First-principles data

## PNH$_3$Cl$_3$ (Pmn2$_1$, No. 31)
r2SCAN+D4 results
mass per unit volume: 1.77 g cm⁻³
formation energy with respect to competing phases: 128 meV per atom

## LaNi$_2$As$_2$ (I4/mmm, No. 139)
r²SCAN results
mass per unit volume: 7.78 g cm⁻³
cohesive energy of the solid: 4.69 eV per atom
DOS at E$_F$: 0.499 per eV per atom

## RbLu$_3$O$_4$F$_2$ (P$\bar{3}$m1, No. 164)
r²SCAN results
mass per unit volume: 8.00 g cm⁻³
formation energy with respect to competing phases: 138 meV per atom
cohesive energy of the solid: 6.30 eV per atom

## MnCr$_2$SbTe$_2$ (P$\bar{3}$m1, No. 164)
r²SCAN results
mass per unit volume: 6.37 g cm⁻³
formation energy with respect to competing phases: 111 meV per atom
cohesive energy of the solid: 3.15 eV per atom
DOS at E$_F$: 0.44 per eV per atom

## CsCr2Cl3F3 (P-1)
r2SCAN+U+rVV10 results
mass per unit volume: 3.47 g cm⁻³
DOS at E$_F$: 0.05 per eV per atom

## MgBe$_2$As$_2$ (P$\bar{3}$m1, No. 164)
r²SCAN results
mass per unit volume: 4.02 g cm⁻³
cohesive energy of the solid: 3.45 eV per atom

## Ba$_2$Pb$_2$Pa$_2$O$_{11}$ (Amm2, No. 38)
r²SCAN results
mass per unit volume: 7.10 g cm⁻³
formation energy with respect to competing phases: 107 meV per atom
cohesive energy of the solid: 5.79 eV per atom

## La2Os2Br (R-3m)
GGA-PBE results
mass per unit volume: 8.86 g cm⁻³
cohesive energy of the solid: 6.03 eV per atom
DOS at E$_F$: 0.98 per eV per atom